Calculated properties

Crystal; Space group; Case; Method; Remark; Surface energy [J/m²]
Fr2Se (110) surface; Fm-3m; slab thickness = 14.9 Å; DFT-PBEsol; -; 0.19
AgCuO2; P21/c; (001) surface, 7.2 Å film; PBEsol+D3; doubtful: it includes the strain energy of another functional's geometry; 1.41
GaNiHf (10-10) surface; P-62m; slab thickness = 17.6 Å; optB88-vdW; doubtful: it includes the strain energy of another functional's geometry; 2.30
In2Pd5Ge (100) surface; Pbam; slab thickness = 14.0 Å; r2SCAN+SOC; doubtful: it includes the strain energy of another functional's geometry; 1.04
AuLa2 (001) surface; Pnma; slab thickness = 4.7 Å; DFT-r2SCAN; -; 0.74
In2Cu2Sb (010) surface; C2/m; slab thickness = 11.5 Å; PET-MAD-S 1.6 (machine-learned potential); -; 0.63
VMgGe (100) surface; P4/nmm; slab thickness = 5.7 Å; DFT-r2SCAN; doubtful: it includes the strain energy of another functional's geometry; 1.51
ZnO (001) surface; Pnma; slab thickness = 7.8 Å; r2SCAN+D3(BJ); -; 0.77
NiZrGe (010) surface; Pnma; slab thickness = 3.9 Å; DFT-PBEsol; -; 2.12
Zr4CoAg; P4/mmm; (110) surface, 4.5 Å film; DFT-PBEsol; -; 1.71
Pt2TiZrSi2 (010) surface; Pmc2_1; slab thickness = 7.4 Å; DFT-r2SCAN; -; 2.32
In2CdCu2Se5 (010) surface; Cm; slab thickness = 6.2 Å; DFT-PBEsol; -; 0.48